DFT results

crystal; space group; case; functional; remark; result
tetragonal BaMgZrSe4; P4/nbm, No. 125; +2.4% biaxial strain in (001), no Poisson relaxation; PBEsol; -; "lowest ω_opt(Γ) (< 0 if imaginary) 34.64 cm⁻¹; average high-frequency dielectric constant 5.189; mean long-wavelength refractive index 2.278; refractive index difference n_e − n_o -0.072"
CoAl7; P2/m; -; MACE-MPA-0 (machine-learned potential); -; lowest ω_opt(Γ) (< 0 if imaginary) 53.85 cm⁻¹
Ga3AlP3Sb; Amm2; -; r2SCAN; -; "lowest ω_opt(Γ) (< 0 if imaginary) 60.16 cm⁻¹; directionally averaged lattice thermal conductivity κ_L at 300 K 28.51 W m-1 K-1; isotropic average of the lattice thermal conductivity tensor at 300 K in the absence of isotopic disorder 29.34 W m-1 K-1"
rhombohedral ordered Mg0.25Cd0.75S0.5Se0.5; R3m, No. 160; -; r2SCAN; -; "lowest ω_opt(Γ) (< 0 if imaginary) 29.05 cm⁻¹; average high-frequency dielectric constant 5.447; mean long-wavelength refractive index 2.334"
AuCNS; R3m; -; PET-MAD-S 1.6 (machine-learned potential); -; lowest ω_opt(Γ) (< 0 if imaginary) -63.84 cm⁻¹
tetragonal ordered Hg0.5Zn0.5SiBi2; I-4, No. 82; -; SevenNet-l3i5 (machine-learned potential); -; lowest ω_opt(Γ) (< 0 if imaginary) 21.73 cm⁻¹
orthorhombic Ba2Co3S5; Cmmm, No. 65; -; MACE-MPA-0 (machine-learned potential); "not the ground state; doubtful: it relaxed to a cell whose proportions differ from the given one's by over 8%"; lowest ω_opt(Γ) (< 0 if imaginary) -35.71 cm⁻¹
monoclinic magnesium pyroarsenate; C2/m, No. 12; at 15 GPa; PET-OMat-S (machine-learned potential); -; lowest ω_opt(Γ) (< 0 if imaginary) -80.19 cm⁻¹
trigonal ordered In0.75Al0.25As0.5Sb0.5; P3m1, No. 156; -1% [0001] uniaxial strain; PBEsol; -; lowest ω_opt(Γ) (< 0 if imaginary) 24.81 cm⁻¹
monoclinic ordered InSb0.75P0.25; Cm, No. 8; constrained to the In4As3P lattice; PBEsol; -; lowest ω_opt(Γ) (< 0 if imaginary) -25.99 cm⁻¹
tetragonal gallium vanadate; I-4, No. 82; at 6 GPa; GAM; -; lowest ω_opt(Γ) (< 0 if imaginary) 147.8 cm⁻¹
orthorhombic TiW3CN3; Pmm2, No. 25; -; PET-OMat-S (machine-learned potential); -; lowest ω_opt(Γ) (< 0 if imaginary) 106.1 cm⁻¹
tetragonal In2PdNi; P4/mmm, No. 123; -; AM05; -; lowest ω_opt(Γ) (< 0 if imaginary) 47.76 cm⁻¹
rhombohedral ordered Sb2S1.5Se0.5Te; R3m, No. 160; -; PET-MAD-S 1.6+D3(BJ) (machine-learned potential); -; lowest ω_opt(Γ) (< 0 if imaginary) 20.25 cm⁻¹
tetragonal HfSnGe2O8; I-4, No. 82; -; r2SCAN; -; "lowest ω_opt(Γ) (< 0 if imaginary) 129.6 cm⁻¹; directionally averaged lattice thermal conductivity κ_L at 300 K 7.076 W m-1 K-1; in-plane (⊥ c) lattice thermal conductivity at 300 K 8.324 W m-1 K-1; lattice thermal conductivity in the c direction at 300 K 4.582 W m-1 K-1; isotropic average of the lattice thermal conductivity tensor at 300 K in the absence of isotopic disorder 7.154 W m-1 K-1"
orthorhombic Ga2AlN2P; Imm2, No. 44; -; PBEsol; -; lowest ω_opt(Γ) (< 0 if imaginary) 148.9 cm⁻¹